{"formula": "AlPOSe3", "sg": "P1", "xc": "MACE-MPA-0+D3(BJ) (machine-learned potential)", "wavenumber of the lowest-lying optical phonon at the Brillouin zone centre (negative if imaginary) [1/cm]": 54.99}
{"formula": "TaHfMo4", "sg": "P-3m1", "case": "on the lattice of TaNbMo4", "xc": "DFT (r2SCAN)", "ρ(300 K) [μΩ·cm]": 9.4}